First-principles data

KLi2As in R3m was studied in M08-HX, where its calculated smallest direct gap equals 2.253 eV.
InGa3Te2Se2 in R3m was studied in r2SCAN+D3(BJ), where its formation energy per atom equals -0.5 eV atom⁻¹.
La4Mg3Ga in R-3m (+3% uniaxial strain along [1-100]) was studied in PBEsol (remark: without LO-TO splitting), where its highest Γ-point phonon frequency equals 206 1/cm.
Within PBEsol, Zn4TeS3 in P63mc is found to have a static ε_r of 10.
Within PET-MAD-S 1.6 (machine-learned potential), AuCu in I41/amd (remark: without LO-TO splitting) is found to have a highest Γ-point phonon frequency of 164 1/cm.
Ag2NiSn in P4/mmm (cell parameters taken from Cu2NiSn) was studied in MS-B86bl, where its density of states N(E) averaged over approximately E_F ± 0.2 eV equals 0.377 states/eV per atom, its avg. Fermi velocity v_F equals 8.124 10⁵ m/s and its highest spin moment of any atom equals 0.000 Bohr magnetons.
W4C3 in R3m was studied in PBEsol, where its calculated VBM–CBM gap equals 0.0 eV.
Within PBEsol, TaNi in P21/m is found to have a bulk resistivity at room temperature of 29 μΩ·cm.
Within PET-MAD-S 1.6+D3(BJ) (machine-learned potential), Cs3K2AuSb2 in R-3m is found to have a lowest zone-center optical phonon frequency (negative if imaginary) of 39.03 1/cm.
Within PET-OMAD-S (machine-learned potential), Ti3VC2Sn2 in P3m1 (remark: without LO-TO splitting) is found to have a highest Γ-point phonon frequency of 639 1/cm.
Within r²SCAN, GaY2Ag in Fm-3m is found to have a formation energy per atom of -0.5 eV atom⁻¹.
Within LDA, WZrC2 in R-3m is found to have an average volume per atom of 11 Å³/atom.